{"compound": "HfS3", "space_group": "P21/m", "system": "(001) surface, ending in 2 S over Hf, from the bulk band edges", "method": "r2SCAN+rVV10", "ionization energy [eV]": 6.23}
{"compound": "Zn2Si2SbAs3", "space_group": "C2", "system": "(11-1) surface, ending in ZnSiSbAs over SiAs, from the bulk band edges", "method": "DFT-r2SCAN", "ionization energy [eV]": 5.08}
{"compound": "gallium metaphosphate (GaP3O9)", "space_group": "P21/c, #14", "system": "(011) surface, half a plane of Ga2O6 termination above P, from the bulk band edges", "method": "DFT-r2SCAN", "ionization energy [eV]": 8.74}
{"compound": "quartz-type boron arsenate", "system": "(10-12) surface, O termination above O and BAsO4, from the bulk band edges", "method": "DFT-r2SCAN", "ionization energy [eV]": 10.33}
{"compound": "magnesium cobalt sulfide (MgCo2S4)", "space_group": "Fd-3m, #227", "system": "(110) surface, MgCoS2 termination above S, from the bulk band edges", "method": "DFT-HSE06", "ionization energy [eV]": 5.78}
{"compound": "MgCdZn2Te4", "space_group": "I-42m, #121", "system": "(110) surface, MgCdTe2 termination above Zn2Te2, from the bulk band edges", "method": "r2SCAN+rVV10", "ionization energy [eV]": 5.49}
{"compound": "KZnAs", "space_group": "P63/mmc", "system": "(11-20) surface, ending in KZnAs over KZnAs, from the bulk band edges", "method": "DFT-HSE06", "ionization energy [eV]": 3.98}
{"compound": "TaRhSn", "space_group": "F-43m, #216", "system": "(331) surface, half a plane of Ta termination above Sn, from the bulk band edges", "method": "DFT-r2SCAN", "ionization energy [eV]": 4.71}
{"compound": "KLiZnP2O7", "space_group": "Pmc21", "system": "(110) surface, ending in half a plane of K over 2 O, from the bulk band edges", "method": "DFT-HSE06", "ionization energy [eV]": 7.58}
{"compound": "Ba4SrSn5O15", "space_group": "P4/mmm, #123", "system": "(001) surface, BaO termination above SnO2, BaO, SnO2, BaO, SnO2 and BaO, from the bulk band edges", "method": "DFT-HSE06", "ionization energy [eV]": 4.62}
{"compound": "nickel(II) tungstate (NiWO4)", "space_group": "P2/c, #13", "system": "(010) surface, 2 O termination above Ni, from the bulk band edges", "method": "r2SCAN+U", "ionization energy [eV]": 6.94}
{"compound": "holmium(III) hydroxide (Ho(OH)3)", "space_group": "P63/m, #176", "system": "(10-10) surface, O termination above 2 H, from the bulk band edges", "method": "DFT-HSE06", "remark": "4f levels left out", "ionization energy [eV]": 6.57}
{"compound": "ScVO3", "space_group": "Pnma, #62", "system": "(001) surface, 2 O termination above O, from the bulk band edges", "method": "DFT-HSE06", "ionization energy [eV]": 5.35}
{"compound": "CuCd2InS4", "space_group": "I-42m", "system": "(110) surface, ending in S over 2 Cd, from the bulk band edges", "method": "DFT-r2SCAN", "ionization energy [eV]": 5.37}
{"compound": "InIrSe3", "space_group": "R-3", "system": "(0001) surface, ending in In over 3 Se, from the bulk band edges", "method": "r2SCAN+rVV10", "ionization energy [eV]": 4.61}
{"compound": "strontium yttrium tantalate (Sr2YTaO6)", "space_group": "I4/m, #87", "system": "(001) surface, O termination above 2 Sr, from the bulk band edges", "method": "DFT-r2SCAN", "ionization energy [eV]": 4.64}
{"compound": "B-type terbium disilicate", "system": "(01-1) surface, 3 O termination above O, from the bulk band edges", "method": "DFT-HSE06", "remark": "4f levels left out", "ionization energy [eV]": 8.44}
{"compound": "dolomite-type CaSn(BO3)2", "system": "(01-12) surface, half a plane of O termination above B, O, half a plane of O and CaSn, from the bulk band edges", "method": "DFT-HSE06", "ionization energy [eV]": 8.90}
{"compound": "GeAs4Te7", "space_group": "P-3m1, #164", "system": "(0001) surface, Te termination above As, Te and Ge, from the bulk band edges", "method": "DFT-HSE06", "ionization energy [eV]": 4.73}
{"compound": "ferruccite (sodium fluoborate)", "system": "(001) surface, F termination above NaBF2, from the bulk band edges", "method": "DFT-r2SCAN", "ionization energy [eV]": 9.89}
{"compound": "Sr2Cu2CoO2Se2", "space_group": "I4/mmm, #139", "system": "(103) surface, SrCu termination above OSe2, from the bulk band edges", "method": "DFT-r2SCAN", "ionization energy [eV]": 3.23}
{"compound": "RbTbSe2", "space_group": "R-3m", "system": "(10-14) surface, ending in Se over RbTb, from the bulk band edges", "method": "DFT-HSE06", "remark": "4f levels left out", "ionization energy [eV]": 5.06}
{"compound": "MgPSe2S", "space_group": "C2/m, #12", "system": "(001) surface, 2 Se termination above S, from the bulk band edges", "method": "DFT-HSE06", "ionization energy [eV]": 6.66}
{"compound": "Mg4MnTe4Se", "space_group": "I-4, #82", "system": "(110) surface, half a plane of Mn termination above Te, from the bulk band edges", "method": "DFT-HSE06", "ionization energy [eV]": 7.23}
{"compound": "Ga2TeSe2", "space_group": "I41md", "system": "(110) surface, ending in half a plane of Se over Ga, from the bulk band edges", "method": "DFT-HSE06", "ionization energy [eV]": 5.87}
{"compound": "monoclinic double perovskite strontium cobalt tungstate", "system": "(001) surface, 2 O termination above CoW, from the bulk band edges", "method": "r2SCAN+U", "ionization energy [eV]": 5.87}
{"compound": "patronite VS4", "space_group": "C2/c", "system": "(10-1) surface, ending in S (out of 3 S) over 2 S (out of 3 S) and S, from the bulk band edges", "method": "DFT-HSE06", "ionization energy [eV]": 6.04}
{"compound": "CdZnGe2As4", "space_group": "I-4", "system": "(100) surface, ending in 2 As over CdZnGe2, from the bulk band edges", "method": "DFT-HSE06", "ionization energy [eV]": 5.07}
{"compound": "SrZn2N2", "space_group": "P-3m1", "system": "(10-11) surface, ending in Zn over N, from the bulk band edges", "method": "DFT-HSE06", "ionization energy [eV]": 3.36}
{"compound": "MgRhF6", "space_group": "R-3, #148", "system": "(0001) surface, 3 F termination above Rh, from the bulk band edges", "method": "DFT-r2SCAN", "ionization energy [eV]": 9.12}
{"compound": "triclinic CaSi2O5", "system": "(100) surface, O termination above Si, O and O, from the bulk band edges", "method": "DFT-r2SCAN", "ionization energy [eV]": 7.30}
{"compound": "Cs2Zn(N3)4", "space_group": "Pca21", "system": "(100) surface, ending in half a plane of N over N, from the bulk band edges", "method": "DFT-r2SCAN", "ionization energy [eV]": 5.94}